Within HSE06, orthorhombic CsNdHgSe$_3$ (Cmcm, no. 63) is found to have a drain-induced barrier lowering of the n-type transistor of 83 mV/V, a mobility of electrons along the channel of 55.8 cm²/(V s), a rate at which polar phonons scatter the channel's electrons of 131.1 per ps and a subthreshold swing of the n-type transistor of 75 mV per decade.
HgCdO2 (C2/m) was studied in HSE06, where its drain-induced barrier lowering of the n-type transistor equals 48 mV/V, its mobility of electrons along the channel equals 130 cm²/(V s), its rate at which polar phonons scatter the channel's electrons equals 50.4 per ps and its subthreshold swing of the n-type transistor equals 69 mV per decade.